amorphous InGaZnO4 (cooled at 270 K/ps), O atom (bonded to 3 In and 1 Ga; 3.85 Å from the defect) at an O vacancy holding one H (charge -1; as H on metal; the missing O was bonded to 1 In, 1 Ga and 2 Zn; nearest metals Zn at 1.8 Å, In at 2.0 Å, Ga at 2.2 Å, Zn at 2.3 Å and In at 3.4 Å)
functional: LAK on r2SCAN geometries
remark: such values missed their lab check; a learned potential made the glass; it may ionize in a larger cell; metals trap two of the electrons, and in HSE06 such forms are almost never as stable as charge +1; includes a lasting rearrangement of the glass; the sign means little, as η is near 1
¹⁷O NMR quadrupolar coupling parameter C_Q: 2.68 MHz